Calculated properties

Q: What does TM give for Al8CoCu4Rh3 in Imm2, No. 44 (remark: doubtful: it includes the strain energy of another functional's geometry)?
A: The alloy formation enthalpy from the Cmme parent compounds RhCuAl2 and CoCuAl2 is 4.653 meV per atom.